DFT results

When a (114) slab of Y3Cu4Si4 in Immm is calculated with r2SCAN, the vacuum work function is 3.89 eV. We ran r2SCAN+rVV10 on a (01-15) slab of alpha-GeTe in R3m and found that its surface energy per unit area is 0.38 J/m2. We ran r2SCAN+rVV10, against HSE06's band edges on Zn on the Ga site in GaS2 in P-1 and found that its min(E_T − E_V, E_C − E_T) for the deepest defect level is 1.01 eV and its dopant acceptor ionisation energy from the valence-band edge is 1.01 eV. We ran r2SCAN on LiMgScNb6O11 in P21/m and found that its energy above the convex hull of competing phases is 26 meV per atom. When TiV2ZnC2 in R-3m is calculated with r2SCAN, the formation energy per atom is -0.60 eV/atom. We ran r2SCAN+rVV10 on a (001) slab of K4Ti9Sb6Te6 in Pm and found that its surface energy per unit area is 0.37 J/m2. When the (012) surface of Sc3InO2 in Pmmn is calculated with r2SCAN, the surface energy per unit area is 1.21 J/m2. When CsAg2CdAlS4 in P2/c is calculated with r2SCAN+rVV10, the net magnetization is 0.00 μB/atom. When Pd18P23S13 in P1 is calculated with r2SCAN, the average volume per atom is 18.2 Å^3/atom. When SrGa2O4 in P21 is calculated with r2SCAN, the r2SCAN-calculated ε_inf is 3.14. When CsK7Si8 in Pa-3 is calculated with HSE06, on the structure from r2SCAN+rVV10, of the electrons alone, at long wavelengths, the n (HSE06) is 2.287 and the birefringence Δn calculated with HSE06 is 0.000. We ran PBEsol on LiRuAl2 in Fm-3m and found that its theoretical band gap is 0.00 eV.